Compound & Space group & Case & Functional & Remark & Energy of formation [eV] \\
\hline
trigonal Ge$_{2}$SiSn$_{3}$ & #156 & neutral point defect V$_{Ge}$ (next to 1 Ge and 3 Si), 24-atom supercell, referenced to the pure elements & DFT-PBEsol & - & 1.3 \\
rhombohedral indium gallium phosphide In$_{3}$GaP$_{4}$ & #160 & neutral point defect In$_{P}$ (site 2 of 4), 32-atom supercell, referenced to the pure elements & DFT-PBEsol & doubtful & 2.1 \\
rock-salt InN & Fm-3m & neutral In vacancy, 32-atom cell, In-rich & DFT-PBE & doubtful: it includes the strain energy of another functional's geometry & 3.3 \\
kesterite copper zinc tin sulfide & - & neutral point defect S$_{Sn}$, 32-atom supercell, referenced to the pure elements & PBE+D3 & doubtful: it includes the strain energy of another functional's geometry & 3.0 \\